DFT results

RuCoAl2 [Fm-3m] / DFT (PBE) / a 5.870 angstrom